First-principles data

According to DFT-r2SCAN, Mg1 Np1 O6 Pt1 (P3̄1c) has a depth of the opposite-spin VBM below the overall VBM of 0.06 eV and a fully spin-polarised energy range at the bottom of the conduction band of 0.09 eV.
According to DFT-r2SCAN, Cs2 Eu1 O7 P2 (C2/c) has an average volume per atom of 17.4 Å³ per atom.